First-principles data

Compound & Case & Theory & Remark & Initial-state O 1s binding-energy shift (relative to its element's mean in the defect-free film) [eV] & Initial-state O 1s binding-energy shift (relative to the same atom without the defect) [eV] \\
\hline
a-InGaZnO4 obtained at a quenching rate of 270 K ps⁻¹ & O atom (bonded to 2 Ga and 2 Zn; 2.61 Å from the defect) at interstitial H (charge +1; as a hydroxyl; nearest metals Ga at 2.3 Å, In at 2.5 Å, Ga at 2.5 Å, Zn at 2.6 Å and Ga at 2.7 Å) & r²SCAN & not checked against measurements; a learned potential made the glass; without the cell's charged background, about 0.2 eV higher per unit of positive charge; with the core hole its sign may differ & 0.95 & 0.14 \\